With r2SCAN ΔSCF on r2SCAN+rVV10 geometries, we obtain for a C atom (bonded to 3 C, and to Ru of the surface) of intact adsorbed Pt(MeCp)Me3 on clean RuAl(110) (θ = 1.00 nm⁻²) (remark: not checked against measurements; partly dissociated, with a bond stretched by over 18%; at best metastable, as a reacted form is lower) a core-level C 1s binding-energy shift (relative to C bonded to 3 C and Pt in gaseous Pt(MeCp)Me3, after adding the adsorbate-free surface's work function) of -1.61 eV, an initial-state part of the C 1s shift (relative to C bonded to 3 C and Pt in gaseous Pt(MeCp)Me3, after adding the adsorbate-free surface's work function) of 0.72 eV and a final-state (screening) part of the C 1s shift (relative to C bonded to 3 C and Pt in gaseous Pt(MeCp)Me3, after adding the adsorbate-free surface's work function) of -2.33 eV.

With PBEsol ΔSCF on r2SCAN+rVV10 geometries, we obtain for a C atom (bonded to O and 2 C, and to Si of the surface) of intact adsorbed acetone on bare NiSi (010) substrate (Pnma axes, b < a, c) (θ = 0.89 nm⁻²) (remark: not checked against measurements; the thin slab distorts; the surface is metastable, as it has a lower form) a core-level C 1s binding-energy shift (relative to C bonded to O and 2 C in gaseous acetone, after adding the adsorbate-free surface's work function) of -3.48 eV.

Calculations on a C atom (in C6H15O3Si; bonded to 3 H and C; one of 3 alike) of reacted Si(OEt)4 (split into C6H15O3Si (on O) and C2H5O (on Si)) on dried a-SiO2 slab with a free OH coverage of 1.4 nm⁻² and strained Si exposed at the surface (θ = 0.69 nm⁻²) with r2SCAN ΔSCF on r2SCAN+rVV10 geometries (remark: not checked against measurements; one small patch, and a learned potential made the glass; the surface is metastable, as it has a lower form; other products may be lower) yield a core-level C 1s binding-energy shift (relative to C bonded to 3 H and C in gaseous Si(OEt)4) of 0.23 eV, an initial-state part of the C 1s shift (relative to C bonded to 3 H and C in gaseous Si(OEt)4) of 0.81 eV and a final-state (screening) part of the C 1s shift (relative to C bonded to 3 H and C in gaseous Si(OEt)4) of -0.58 eV.

With PBEsol ΔSCF on r2SCAN+rVV10 geometries, we obtain for a C atom (in C9H17N2Zr; bonded to 3 H and N; one of 4 alike) of the adsorbed product of the step N-H* + ZrCp(NMe2)3 → N-Zr(C5H5)(NMe2)2* + HNMe2 on β-Si3N4(0001) with 6.0 NH2 and 6.0 NH per nm² (coverage 0.67 per nm²) (remark: not checked against measurements; the product may have lower forms) a core-level C 1s binding-energy shift (relative to C bonded to 3 H and N in gaseous ZrCp(NMe2)3) of -1.15 eV.

Calculations on a C atom (bonded to 3 H and C; one of 2 alike) of intact adsorbed iPrOH on pristine Ru(0001) (θ = 0.99 nm⁻²) with r2SCAN ΔSCF on r2SCAN+rVV10 geometries (remark: not checked against measurements) yield a core-level C 1s binding-energy shift (relative to C bonded to 3 H and C in gaseous iPrOH, after adding the adsorbate-free surface's work function) of -1.03 eV, an initial-state part of the C 1s shift (relative to C bonded to 3 H and C in gaseous iPrOH, after adding the adsorbate-free surface's work function) of 1.23 eV and a final-state (screening) part of the C 1s shift (relative to C bonded to 3 H and C in gaseous iPrOH, after adding the adsorbate-free surface's work function) of -2.26 eV.

With PBEsol ΔSCF on r2SCAN+rVV10 geometries, we obtain for a C atom (bonded to H and 2 C) of intact adsorbed pyrrole on bare, unpassivated (0001) surface of the α polymorph of Al2O3 (θ = 0.73 nm⁻²) (remark: not checked against measurements) a core-level C 1s binding-energy shift (relative to C bonded to H and 2 C in gaseous pyrrole) of 0.08 eV.

Calculations on a C atom (in a molecule with no bond to the surface; bonded to 3 H and C) of intact adsorbed EtOH on dimerized Si(100) (2×1) fully covered by OH/H pairs, one per dimer, with the OH groups in line along one side of the row (θ = 0.85 nm⁻²) with PBEsol ΔSCF on r2SCAN+rVV10 geometries (remark: not checked against measurements) yield a core-level C 1s binding-energy shift (relative to C bonded to 3 H and C in gaseous EtOH) of -1.28 eV.

With PBEsol ΔSCF on r2SCAN+rVV10 geometries, we obtain for a C atom (in C2F3O2; bonded to 2 O and C) of reacted CF3COOH (split into C2F3O2 (on Ti) and H (on N)) on clean TiN(100) (θ = 0.86 nm⁻²) (remark: not checked against measurements; other products may be lower) a core-level C 1s binding-energy shift (relative to C bonded to 2 O and C in gaseous CF3COOH, after adding the adsorbate-free surface's work function) of -5.75 eV.

With PBEsol ΔSCF on r2SCAN+rVV10 geometries, we obtain for a C atom (bonded to 2 O and C, and to Si of the surface) of intact adsorbed CF3COOH on pristine (001) facet of C54-type TiSi2 (θ = 0.64 nm⁻²) (remark: not checked against measurements; the thin slab distorts; the surface is metastable, as it has a lower form) a core-level C 1s binding-energy shift (relative to C bonded to 2 O and C in gaseous CF3COOH, after adding the adsorbate-free surface's work function) of -4.69 eV.

Calculations on a C atom (bonded to 3 H and O) of intact adsorbed MeOH on Mo(110)-(2×1) with 0.5 ML of O in threefold hollow sites (θ = 0.89 nm⁻²) with RPBE ΔSCF on r2SCAN+rVV10 geometries (remark: not checked against measurements) yield a core-level C 1s binding-energy shift (relative to C bonded to 3 H and O in gaseous MeOH, after adding the adsorbate-free surface's work function) of -0.84 eV.

With HSE06 ΔSCF on r2SCAN+rVV10 geometries, we obtain for a C atom (bonded to 3 H and S) of intact adsorbed MeSH on hydroxylated (-111) face of monoclinic-phase HfO2 bearing 2.3 terminal and 2.3 bridging OH groups per square nanometer (θ = 0.76 nm⁻²) (remark: not checked against measurements) a core-level C 1s binding-energy shift (relative to C bonded to 3 H and S in gaseous MeSH) of -1.09 eV.

Calculations on a C atom (bonded to 3 H and Al, and to Mg of the surface) of intact adsorbed AlMe3 on clean MgO(100) (θ = 0.71 nm⁻²) with r2SCAN ΔSCF on r2SCAN+rVV10 geometries (remark: not checked against measurements) yield a core-level C 1s binding-energy shift (relative to C bonded to 3 H and Al in gaseous AlMe3) of -1.69 eV, an initial-state part of the C 1s shift (relative to C bonded to 3 H and Al in gaseous AlMe3) of -0.63 eV and a final-state (screening) part of the C 1s shift (relative to C bonded to 3 H and Al in gaseous AlMe3) of -1.06 eV.

Calculations on a C atom (bonded to 3 H and Al; one of 2 alike) of intact adsorbed AlMe2(OiPr) on clean CoSi2(111) surface with Si–Co–Si trilayer termination (θ = 0.91 nm⁻²) with r2SCAN ΔSCF on r2SCAN+rVV10 geometries (remark: not checked against measurements; at best metastable, as a reacted form is lower) yield a core-level C 1s binding-energy shift (relative to C bonded to 3 H and Al in gaseous AlMe2(OiPr), after adding the adsorbate-free surface's work function) of -1.70 eV, an initial-state part of the C 1s shift (relative to C bonded to 3 H and Al in gaseous AlMe2(OiPr), after adding the adsorbate-free surface's work function) of 0.40 eV and a final-state (screening) part of the C 1s shift (relative to C bonded to 3 H and Al in gaseous AlMe2(OiPr), after adding the adsorbate-free surface's work function) of -2.10 eV.

Calculations on a C atom (in C9H15Pt; bonded to H, 2 C and Pt; one of 3 alike) of the adsorbed product of the step Pt(MeCp)Me3 → C9H15Pt* + H* (Pt(MeCp)Me3 dissociates at a C-H bond of the ring's methyl) on Ir(111)-(2×2)-O (θ = 1/4, fcc sites) (θ = 0.98 nm⁻²) with r2SCAN ΔSCF on r2SCAN+rVV10 geometries (remark: not checked against measurements; the product may have lower forms) yield a core-level C 1s binding-energy shift (relative to C bonded to H, 2 C and Pt in gaseous Pt(MeCp)Me3, 1.43, 1.43 and 2.33 Å from its heavy neighbours, after adding the adsorbate-free surface's work function) of 0.29 eV, an initial-state part of the C 1s shift (relative to C bonded to H, 2 C and Pt in gaseous Pt(MeCp)Me3, 1.43, 1.43 and 2.33 Å from its heavy neighbours, after adding the adsorbate-free surface's work function) of 2.07 eV and a final-state (screening) part of the C 1s shift (relative to C bonded to H, 2 C and Pt in gaseous Pt(MeCp)Me3, 1.43, 1.43 and 2.33 Å from its heavy neighbours, after adding the adsorbate-free surface's work function) of -1.78 eV.

With r2SCAN ΔSCF on r2SCAN+rVV10 geometries, we obtain for a C atom (bonded to 3 H and Si; one of 3 alike) of intact adsorbed SiMe3(OMe) on pristine Rh(111) (θ = 1.01 nm⁻²) (remark: not checked against measurements) a core-level C 1s binding-energy shift (relative to C bonded to 3 H and Si in gaseous SiMe3(OMe), after adding the adsorbate-free surface's work function) of -0.84 eV, an initial-state part of the C 1s shift (relative to C bonded to 3 H and Si in gaseous SiMe3(OMe), after adding the adsorbate-free surface's work function) of 1.45 eV and a final-state (screening) part of the C 1s shift (relative to C bonded to 3 H and Si in gaseous SiMe3(OMe), after adding the adsorbate-free surface's work function) of -2.29 eV.

With RPBE ΔSCF on r2SCAN+rVV10 geometries, we obtain for a C atom (bonded to H and 2 C, and to 2 W of the surface) of intact adsorbed Ru(EtCp)2 on pristine W(110) (θ = 0.88 nm⁻²) (remark: not checked against measurements; partly dissociated, with a bond stretched by over 18%) a core-level C 1s binding-energy shift (relative to C bonded to H, 2 C and Ru in gaseous Ru(EtCp)2, 1.43, 1.43 and 2.18 Å from its heavy neighbours, after adding the adsorbate-free surface's work function) of -0.31 eV.

With RPBE ΔSCF on r2SCAN+rVV10 geometries, we obtain for a C atom (bonded to H and 2 C, and to Co of the surface; one of 2 alike) of intact adsorbed pyrrole on pristine Co(0001) (θ = 1.19 nm⁻²) (remark: not checked against measurements) a core-level C 1s binding-energy shift (relative to C bonded to H and 2 C in gaseous pyrrole, after adding the adsorbate-free surface's work function) of -0.59 eV.

With r2SCAN ΔSCF on r2SCAN+rVV10 geometries, we obtain for a C atom (in CH3In; bonded to 3 H and In) of reacted InMe3 (split into CH3In (on Cu) and 2 × CH3 (on Cu)) on pristine Cu(111) (θ = 1.14 nm⁻²) (remark: not checked against measurements; other products may be lower; the hole is probably overscreened in this small cell; a charge-transfer final state, so the main line may lie higher) a core-level C 1s binding-energy shift (relative to C bonded to 3 H and In in gaseous InMe3, after adding the adsorbate-free surface's work function) of -0.58 eV and a final-state (screening) part of the C 1s shift (relative to C bonded to 3 H and In in gaseous InMe3, after adding the adsorbate-free surface's work function) of -2.07 eV.